formula	symmetry	case	method	remark	result
silanol-terminated SiO2 (α-cristobalite, (101) face) with 4.9 single ≡Si–OH sites per nm²	-	surface O atom (bonded to Si, and to Zr of the adsorbate; 0.4 Å below the adsorbate-free surface's top heavy atom) beside the adsorbed product of the step O-H* + Zr(NEtMe)4 → O-Zr(NEtMe)3* + HNEtMe, at a coverage of 0.61/nm²	r2SCAN on r2SCAN+rVV10 geometries	the product may have lower forms	ground-state Bader charge of O -1.50 e; Bader charge of O with the core hole (hole charge included) -0.85 e
Si	Fd-3m	O on Si's site at the intrinsic stacking fault on (111), charge 0	r2SCAN (VASP)	-	Bader charge of O at the site nearest the fault plane -1.7 e; minimum O–Si separation for the site nearest the fault plane 1.693 Å; off-center displacement of O at the site closest to the fault plane 0.98 Å; Bader charge of O far from the fault -1.7 e; shortest O–Si bond length far from the fault 1.689 Å; off-center displacement of O far from the fault 1.05 Å
H/4H-SiC(0001) (1 ML, atop Si)	-	O atom (in HO2; bonded to O, and to Si of the surface; accepting an H bond from O) of reacted O3 (split into OH (with H from the slab, on Si) and HO2 (with H from the slab, on Si)), at a coverage of 1.02/nm²	r2SCAN on r2SCAN+rVV10 geometries	other products may be lower; less sure, as electrons probably drifted into a level that the hole pulls down	Bader charge of O with the core hole (hole charge included) -0.47 e; extra electrons in the adsorbate's Bader volumes with the core hole relative to the ground state (overestimate of charge transfer) 0.34
anatase (TiO2)	-	nitrogen replacing oxygen (NO), charge -1, atom: O with 3 Ti at 1.89 to 2.12 Å, 4.0 Å from the defect	r²SCAN	-	ground-state Bader charge of O -1.16 e; change in O Bader charge relative to the perfect crystal 0.00 e